Simulation summary

- MgCdZnO3 (space group P3m1), +0.75% uniaxial strain along [1-100]: PBE total energy per atom referenced to zero strain 0.280 meV per atom, longitudinal stress in uniaxial tension (+) or compression (−) 1.116 GPa
- CuZn2ScSe4 (space group I-42m), -3% biaxial strain in the (001) plane, other dimensions held: optB86b-vdW total energy per atom referenced to zero strain 17.92 meV per atom, average in-plane normal stress (+ tensile, − compressive) -4.246 GPa
- NbWReS6, sheet, +1% uniaxial strain in its plane, at right angles to a shortest lattice vector, other dimensions held: PBE total energy per atom referenced to zero strain 1.154 meV per atom, uniaxial stress (tension positive) 1.267 N/m
- Bi5SbSeTe8, nanosheet, +0.75% uniaxial strain along a shortest lattice vector: PBEsol total energy per atom referenced to zero strain 0.302 meV per atom, uniaxial stress (tension positive) 0.408 N/m
- pyrochlore cadmium pyroantimonate, +3% uniaxial strain along [001], other dimensions held: PBEsol (remark: doubtful) total energy per atom referenced to zero strain 8.925 meV per atom
- CdZnO2 (space group Cm), +1.5% biaxial strain in the (001) plane: PBE total energy per atom referenced to zero strain 2.218 meV per atom, average in-plane normal stress (+ tensile, − compressive) 1.709 GPa
- LuScTa2O8 (space group C2), -3% biaxial strain in the (001) plane, other dimensions held: MACE-MPA-0 (machine-learned potential) total energy per atom referenced to zero strain 25.56 meV per atom, average in-plane normal stress (+ tensile, − compressive) -12.70 GPa
- B4 magnesium oxide, -1.5% biaxial strain in the (11-20) plane: SCAN total energy per atom referenced to zero strain 2.704 meV per atom, average in-plane normal stress (+ tensile, − compressive) -2.141 GPa
- phosphorus, nanosheet, -1.6% biaxial strain in its plane: SevenNet-l3i5 (machine-learned potential) total energy per atom referenced to zero strain 4.138 meV per atom, mean in-plane stress (σxx + σyy)/2 (negative in compression) -1.153 N/m
- NiAs-type chromium(II) selenide, +1.8% shear strain between [1-100] and [0001]: CHGNet 0.3.0 (machine-learned potential) (remark: not the ground state) total energy per atom referenced to zero strain 0.619 meV per atom, shear stress σs 0.506 GPa
- tungsten trioxide (space group P-421m), +1.2% biaxial strain in the (001) plane: r²SCAN total energy per atom referenced to zero strain 2.001 meV per atom, average in-plane normal stress (+ tensile, − compressive) 1.747 GPa
- MnFeCo (space group I4mm), -2% uniaxial strain along [100]: MEAM (force field) total energy per atom referenced to zero strain 0.691 meV per atom, longitudinal stress in uniaxial tension (+) or compression (−) -0.988 GPa
- GeSb2SeTe3, nanosheet, +4% biaxial strain in its plane: PET-OMAD-S (machine-learned potential) total energy per atom referenced to zero strain 15.78 meV per atom, mean in-plane stress (σxx + σyy)/2 (negative in compression) 2.717 N/m
- BaSnO3 (space group Imma), +1.6% uniaxial strain along [001], other dimensions held: PET-MAD-S 1.6+D3(BJ) (machine-learned potential) (remark: doubtful) total energy per atom referenced to zero strain 3.166 meV per atom, longitudinal stress in uniaxial tension (+) or compression (−) 4.479 GPa
- cubic barium zirconate (space group Pm-3m), +2.4% uniaxial strain along [001], other dimensions held: rigid-ion Morse (force field) total energy per atom referenced to zero strain 9.008 meV per atom, longitudinal stress in uniaxial tension (+) or compression (−) 7.730 GPa
- CsRbSnI6 (space group F-43m), +0.75% uniaxial strain along [111]: PBEsol total energy per atom referenced to zero strain 0.129 meV per atom, longitudinal stress in uniaxial tension (+) or compression (−) 0.138 GPa